DFT results

HSE06 run on trigonal RbRhTe₂ (space group P3̄m1, #164) finished: calculated smallest direct band-gap energy Eg,dir = 1.60 eV, calculated band gap with SOC = 0.61 eV
HSE06 run on Cd5Te4S (space group R3m) finished: calculated smallest direct band-gap energy Eg,dir = 1.13 eV
HSE06 run on triclinic B₂P₂H₁₀ (space group P1, #1) finished: calculated smallest direct band-gap energy Eg,dir = 6.65 eV
HSE06 run on trigonal CsLi₂Tl₂ScF₈ (space group P3̄m1, #164) finished: calculated smallest direct band-gap energy Eg,dir = 6.22 eV
HSE06 run on orthorhombic Na₂AuSb (space group Cmcm, #63) finished: calculated smallest direct band-gap energy Eg,dir = 0.72 eV
r2SCAN+D4 run on BiAsO3 (space group Pc) finished: calculated smallest direct band-gap energy Eg,dir = 3.41 eV
HSE06 run on trigonal RbCu₃O₂ (space group P3̄m1, #164) finished: calculated smallest direct band-gap energy Eg,dir = 2.82 eV
HSE06 run on ice XI (water) finished: calculated smallest direct band-gap energy Eg,dir = 7.51 eV [measured: H2O (ice, P63/mmc): optical gap = 7.4 eV (ultraviolet absorption edge)]
HSE06 run on orthorhombic Rb₂Te₂ (space group Pbam, #55) finished: calculated smallest direct band-gap energy Eg,dir = 1.74 eV, calculated band gap with SOC = 1.59 eV
HSE06 run on triclinic KIr₃Te₈ (space group P1̄, #2) finished: calculated smallest direct band-gap energy Eg,dir = 0.75 eV
HSE06 run on tetragonal NaCu₂SiS₂F₃ (space group P4̄, #81) finished: calculated smallest direct band-gap energy Eg,dir = 2.49 eV, mass density = 2.75 g/cm^3, energy relative to competing phases = 89 meV/atom
HSE06 run on tetragonal Sr₂MgTeO₆ finished: calculated smallest direct band-gap energy Eg,dir = 4.58 eV
HSE06 run on H8SiBC4N (space group P-1) finished: calculated smallest direct band-gap energy Eg,dir = 2.10 eV
HSE06 run on tetragonal CuCd₂GaTe₄ (space group I4̄, #82) finished: calculated smallest direct band-gap energy Eg,dir = 1.32 eV
HSE06+D3 run on monoclinic BS (boron monosulfide) (space group C2/m, #12) finished: calculated smallest direct band-gap energy Eg,dir = 3.32 eV, mass density = 2.63 g/cm^3, energy relative to competing phases = -86 meV/atom
PBE0 run on KScTi2O6 (space group R-3) finished: calculated smallest direct band-gap energy Eg,dir = 6.05 eV, mass density = 2.99 g/cm^3, energy relative to competing phases = 35 meV/atom
HSE06 run on monoclinic ordered K₀.₇₅Na₀.₂₅GaO₂ (space group P2₁/c, #14) finished: calculated smallest direct band-gap energy Eg,dir = 4.86 eV
HSE06 run on CsSiI3 (space group R3m) finished: calculated smallest direct band-gap energy Eg,dir = 0.71 eV, calculated band gap with SOC = 0.68 eV
HSE06 run on CsCN3 (space group P-1) finished: calculated smallest direct band-gap energy Eg,dir = 4.74 eV, calculated band gap with SOC = 4.63 eV, mass density = 2.71 g/cm^3, energy relative to competing phases = 74 meV/atom
HSE06 run on tetragonal MgBeH₄ (space group I4₁/amd, #141) finished: calculated smallest direct band-gap energy Eg,dir = 5.76 eV
HSE06+D3 run on triclinic NbMoTcS₆ (space group P1, #1) finished: calculated smallest direct band-gap energy Eg,dir = 1.34 eV, mass density = 5.27 g/cm^3, energy relative to competing phases = -11 meV/atom
r2SCAN+rVV10 run on hexagonal Zn₄In₂O₇ (space group P6₃/mmc, #194) finished: calculated smallest direct band-gap energy Eg,dir = 1.09 eV
r2SCAN run on trigonal ScHfPS₂ (space group P3m1, #156) finished: calculated smallest direct band-gap energy Eg,dir = 1.32 eV
r2SCAN run on tetragonal Hf₄Ti₂RhIr₅Bi₂Sb₄ (space group P4̄m2, #115) finished: calculated smallest direct band-gap energy Eg,dir = 1.20 eV